Simulation summary

- K6CSe in C2/m: DFT (PBEsol) lattice constant a 9.167 Å, lattice constant b 5.290 Å, density 1.567 g/cm³, mean distance to the nearest neighbour 3.049 Å, mean distance from Se to its 6 nearest neighbours 3.250 Å
- Ti2N2O in Cc: DFT (r2SCAN) lattice constant a 8.745 Å, lattice constant b 5.142 Å, lattice constant c 5.527 Å, β of the conventional cell 122.5 °